Computed values

r2SCAN gives HfV3Ga2N2 (P3m1) a density of states within about 0.2 eV of the Fermi level of 0.669 states/eV per atom.
optB86b-vdW predicts that Nb4Mo3Ni (Pmmm) has a density of states within about 0.2 eV of the Fermi level of 0.947 states/eV per atom.
r²SCAN-L gives Ru2IrSi3 (P4/mmm) a density of states within about 0.2 eV of the Fermi level of 0.537 states/eV per atom.
vdW-DF-C09 predicts that BaLi2AlS4 (I222) has a density of states within about 0.2 eV of the Fermi level of 0.968 states/eV per atom.
r2SCAN gives Ta2WSi2 (P4/mbm) a density of states within about 0.2 eV of the Fermi level of 0.481 states/eV per atom.
PBEsol predicts that AlHfIr2 (Fm-3m) (using the MgHfIr2 cell parameters) has a density of states within about 0.2 eV of the Fermi level of 0.905 states/eV per atom, a mean Fermi velocity of 3.070 10⁵ m/s, a Drude plasma energy (mean over directions) of 4.727 eV and a resistivity times mean free path, ρλ (mean over directions) of 8.268 10⁻¹⁶ Ω m².
r2SCAN predicts that ScNi4Au (F-43m) (+1.2% uniaxial deformation along [111]) has a density of states within about 0.2 eV of the Fermi level of 0.945 states/eV per atom, an energy relative to the unstrained cell of 1.335 meV/atom and a uniaxial stress, positive in tension of 2.765 GPa.
r2SCAN predicts that Ru2Ga3 (I4/mmm) (+0.75% uniaxial deformation along [100]) has a density of states within about 0.2 eV of the Fermi level of 0.340 states/eV per atom, an energy relative to the unstrained cell of 0.566 meV/atom and a uniaxial stress, positive in tension of 1.731 GPa.